DFT results

| Formula | Case | Method | Remark | Result |
|---|---|---|---|---|
| NH3 on Co(0001) | supercell area of 0.85 nm² | harmonic free energies on optB88-vdW//rev-vdW-DF2 | not checked against measurements; rough, and ignores reactions | coverage in equilibrium with 10 Pa of NH3 at 200 °C 0.0 per nm²; coverage in equilibrium with 10 Pa of NH3 at 300 °C 0.0 per nm²; coverage in equilibrium with 10 Pa of NH3 at 400 °C 0.0 per nm² |
| PF3 on Rh(111) | supercell area of 1.01 nm² | harmonic free energies on r²SCAN+rVV10//rev-vdW-DF2 | rough, and ignores reactions | coverage in equilibrium with 10 Pa of PF3 at 200 °C 4.0 per nm²; coverage in equilibrium with 10 Pa of PF3 at 300 °C 4.0 per nm²; coverage in equilibrium with 10 Pa of PF3 at 400 °C 4.0 per nm² |
| N adlayer on the Pt(111) surface | supercell area of 1.29 nm² | harmonic free energies on optB88-vdW//rev-vdW-DF2 | rough, and ignores reactions | coverage in equilibrium with 10 Pa of N2 at 200 °C 0.0 per nm²; coverage in equilibrium with 10 Pa of N2 at 300 °C 0.0 per nm²; coverage in equilibrium with 10 Pa of N2 at 400 °C 0.0 per nm² |
| H adatom layer on HfN(100) terminated by both Hf and N atoms | supercell area of 1.03 nm² | harmonic free energies on r²SCAN+rVV10//rev-vdW-DF2 | not checked against measurements; rough, and ignores reactions | coverage in equilibrium with 10 Pa of H2 at 200 °C 1.0 per nm²; coverage in equilibrium with 10 Pa of H2 at 300 °C 1.0 per nm²; coverage in equilibrium with 10 Pa of H2 at 400 °C 0.0 per nm² |
| NH3-covered Si-terminated (10-11) surface of hexagonal MoSi2 | supercell area of 1.07 nm² | harmonic free energies on RPBE//rev-vdW-DF2 | not checked against measurements; rough, and ignores reactions | coverage in equilibrium with 10 Pa of NH3 at 200 °C 0.0 per nm²; coverage in equilibrium with 10 Pa of NH3 at 300 °C 0.0 per nm²; coverage in equilibrium with 10 Pa of NH3 at 400 °C 0.0 per nm² |
| CO(ads) layer on ScSi(010) (Sc/Si-term., c < a < b) | supercell area of 1.16 nm² | harmonic free energies on r²SCAN+rVV10//rev-vdW-DF2 | not checked against measurements; rough, and ignores reactions | coverage in equilibrium with 10 Pa of CO at 200 °C 3.4 per nm²; coverage in equilibrium with 10 Pa of CO at 300 °C 3.4 per nm²; coverage in equilibrium with 10 Pa of CO at 400 °C 3.4 per nm² |
| N adlayer on the Ir(111) surface | supercell area of 1.03 nm² | harmonic free energies on optB88-vdW//rev-vdW-DF2 | rough, and ignores reactions | coverage in equilibrium with 10 Pa of N2 at 200 °C 0.0 per nm²; coverage in equilibrium with 10 Pa of N2 at 300 °C 0.0 per nm²; coverage in equilibrium with 10 Pa of N2 at 400 °C 0.0 per nm² |
| an adlayer of CO on Si/Ti-terminated C54-TiSi2(131) (axes a < b < c) | 1.11 nm² cell | harmonic free energies on optB88-vdW//rev-vdW-DF2 | not checked against measurements; rough, and ignores reactions | coverage in equilibrium with 10 Pa of CO at 200 °C 7.2 per nm²; coverage in equilibrium with 10 Pa of CO at 300 °C 0.9 per nm²; coverage in equilibrium with 10 Pa of CO at 400 °C 0.9 per nm² |